Within r2SCAN+rVV10, the (301) surface of Co2Mn3SiO10(OH)2 (P2/m) is found to have a surface energy of 1.60 J/m².